DFT results

r²SCAN run on magnesium zinc oxide MgZnO2 (space group Cm), neutral O vacancy (site 5 of 8), 32-atom simulation cell finished: average outward movement of the atoms coordinating the defect site = -0.072 Å, largest host-atom relaxation distance = 0.232 Å
LAK run on tetragonal barium peroxide (space group I4/mmm) (remark: doubtful: it includes the strain energy of another functional's geometry) finished: formation energy = -2.2 eV/atom [expt.: formation enthalpy -629.7 kJ/mol (298 K)]